- ScLuTa2O8 (P2, No. 3), +3% strain applied along the [001] axis: PBE (remark: doubtful) electron effective mass 2.62 mₑ
- Cs2CdS2O6 (R-3m, No. 166): PBEsol electron effective mass 0.57 mₑ